AK13 predicts that ordered Mo0.5W0.5N2 (P-6m2, #187) ((1,1) superlattice) (remark: doubtful) has an average electronic part of the relative permittivity of 14.48 and a directionally averaged long-wavelength refractive index of 3.805. DFT (PBEsol) predicts that BeMgCa2Sb2H2 (P3m1, #156) ((1,1) superlattice) has an average electronic part of the relative permittivity of 10.55 and a directionally averaged long-wavelength refractive index of 3.248. DFT (PBEsol) gives rocksalt potassium bromide (Fm-3m, #225) an average electronic part of the relative permittivity of 2.617, a directionally averaged long-wavelength refractive index of 1.618 and a signed birefringence (n_ε − n_ω) of 0.000. Measurements on it find an electronic permittivity of 2.39 (rock salt) and a refractive index of 1.559 (cubic, at 589 nm, 298 K). DFT (PBEsol) gives ordered KBr0.5Cl0.5 (P4/mmm, #123) ((1,1) superlattice) an average electronic part of the relative permittivity of 2.496, a directionally averaged long-wavelength refractive index of 1.580 and a signed birefringence (n_ε − n_ω) of -0.003. DFT (PBEsol) gives ordered Zn0.5Cd0.5CN2 (P-3m1, #164) ((3,3) superlattice) an average electronic part of the relative permittivity of 4.763, a strong-absorption edge at α = 10 × 10⁴ cm⁻¹ of 3.886 eV, a reflectivity R(λ = 589 nm) of 16.91 %, a 589 nm refractive index of 2.397, an extinction coefficient at 589 nm of 0.000 and a 193 nm refractive index of 2.001. DFT (PBEsol) gives PbSnSb2O4ICl (Amm2, #38) ((1,1) superlattice) (remark: doubtful: it relaxed to a cell whose proportions differ from the given one's by over 8%) an average electronic part of the relative permittivity of 6.871 and a directionally averaged long-wavelength refractive index of 2.621.